Simulation summary

Q: What does BLYP give for N-site Se (site 1 of 2) in monoclinic Al₅N₄As [Cm, no. 8] (1 out of 12)?
A: The DOS within ~0.4 eV of EF is 0.100 states/eV per atom.

Q: What does DFT (PBEsol) give for Mn-site Cr (next to 6 Co and 6 Mn) in trigonal Co₂Fe₂Mn [P3m1, no. 156] (with 16.7% chromium) (remark: doubtful)?
A: The DOS within ~0.4 eV of EF is 1.381 states/eV per atom, the electron spin polarization in an energy window around EF is 2.77 %, the net spin magnetic moment per cell is 8.765 Bohr magnetons and the highest spin magnetic moment among all atomic sites is 1.341 Bohr magnetons.